At the HSE06 (partly with r²SCAN force constants) + T-matrix and Boltzmann transport level, a Na_Ga center in α-gallium sesquioxide (1×10²⁰ cm⁻³ of defects in the -2 charge state, neglecting phonon-carrier scattering) (remark: the same calculation in r2SCAN missed its lab check on dopants that give free carriers; the defect's scattering is probably a little low) shows an avg. phonon-defect scattering rate (ΔIFC only, f = 1.5 THz) of 0.91 ns⁻¹, an avg. phonon-defect scattering rate (ΔIFC only, f = 2 THz) of 3.1 ns⁻¹, an avg. phonon-defect scattering rate (ΔIFC only, f = 3 THz) of 28 ns⁻¹, an avg. phonon-defect scattering rate (ΔIFC only, f = 4 THz) of 65 ns⁻¹, an avg. phonon-defect scattering rate (ΔIFC only, f = 6 THz) of 77 ns⁻¹ and an avg. phonon-defect scattering rate (ΔIFC only, f = 8 THz) of 130 ns⁻¹.
According to DFT (r2SCAN), the Ti_Si–H_i center in 4H-carborundum (4H polytype, charge -1, Cs symmetry, local vibrational mode: the highest of 3, mainly a stretch of Ti-H) has a deuterium isotopic shift Δν in the harmonic approximation (D substituted for the defect H) of -486.2 cm-1 and a ν(H)/ν(D) (harmonic, H → D at the defect) of 1.394.
According to hybrid DFT (HSE06), a P_i center in sapphire (aluminum(III) oxide) (in the lowest-lying minimum on its diffusion path) (remark: a rival form or path lies close; not checked against measurements) has a min eig(P_ij), elastic dipole tensor, q = -1, E_F − E_VBM = 0 (positive for expansion) of 15.9 eV, an elastic dipole tensor, middle principal component, q = -1, E_F at VBM, positive if the defect expands the lattice of 46.4 eV and a P_1 in the -1 charge state for E_F = E_v (elastic dipole principal values ordered P_1 ≥ P_2 ≥ P_3, positive for dilatation of the crystal) of 55.1 eV.
According to PBEsol (partly with r²SCAN force constants) + T-matrix and Boltzmann transport, a Mg_Hf center in monoclinic hafnium(IV) oxide (space group P2_1/c, No. 14) (1×10²⁰ cm⁻³ of defects in the -2 charge state, neglecting phonon-carrier scattering) (remark: the same calculation in r2SCAN missed its lab check on dopants that give free carriers; the host's anharmonic force constants fit less well than usual) has an avg. phonon-defect scattering rate (ΔM only, f = 1.5 THz) of 0.79 ns⁻¹, an avg. phonon-defect scattering rate (ΔM only, f = 2 THz) of 2.4 ns⁻¹, an avg. phonon-defect scattering rate (ΔM only, f = 3 THz) of 13 ns⁻¹, an avg. phonon-defect scattering rate (ΔM only, f = 4 THz) of 38 ns⁻¹, an avg. phonon-defect scattering rate (ΔM only, f = 6 THz) of 51 ns⁻¹ and an avg. phonon-defect scattering rate (ΔM only, f = 8 THz) of 19 ns⁻¹.
According to ωB97M-V//ωB97X-D3(BJ), the gas-phase dissociative electron attachment e⁻ + PdCpF → PdCp⁻ (rearranged) + F (remark: not checked against measurements; a ground state's spin is unsure) has a 0 K thermochemical limit for the reaction of 2.37 eV.
According to rev-vdW-DF2, CCCCC* → CCCC* + C* on Al-terminated Al3Ta(110) has a r‡(C–C), breaking bond of 2.28 Å, an imaginary frequency of the transition state (magnitude, rigid slab) of 321 cm-1, a q_ads(TS), net Bader charge of -6.47 e and a zero-point energy correction to the forward activation energy of -0.04 eV.
At the RPBE level, the jump of one solute Pd atom into a neighboring Cu vacancy in Cu (copper) (space group Fm-3m, No. 225) (jump distance 2.53 Å, fractional displacement (0, 0.5, 0.5)) (remark: not checked against measurements) shows a migration energy E_m of 0.81 eV.
According to DFT (r2SCAN), an O atom (bonded to 1 In, 1 Ga and 1 Zn; to 2 In, 1 Ga and 1 Zn without the defect; 3.72 Å from the defect) at an O vacancy holding one H (charge +1; as H on metal; the missing O was bonded to 2 In and 1 Ga; nearest metals Ga at 1.8 Å, In at 2.3 Å, In at 2.4 Å, Ga at 3.3 Å and In at 3.4 Å) in amorphous InGaZnO4 of low density (5.24 g/cm³) (remark: such values missed their lab check; a learned potential made the glass) has an electric quadrupole coupling constant C_Q of the O-17 nucleus of -4.30 MHz and an EFG asymmetry parameter η of 0.35.